Calculated properties

| Formula | System | Theory | Remark | ¹⁷O NMR quadrupolar coupling parameter C_Q [MHz] |
|---|---|---|---|---|
| low-density amorphous InGaZnO4 (4.75 g/cm³) | O atom (bonded to 1 In and 2 Zn; 3.89 Å from the defect) at an O vacancy (charge +2; the missing O was bonded to 1 In, 1 Ga and 1 Zn; nearest metals Zn at 2.0 Å, In at 2.3 Å, Ga at 2.9 Å, Zn at 3.2 Å and Ga at 3.3 Å) | HSE06 on r2SCAN geometries | such values missed their lab check; a learned potential made the glass; the sign means little, as η is near 1 | 3.02 |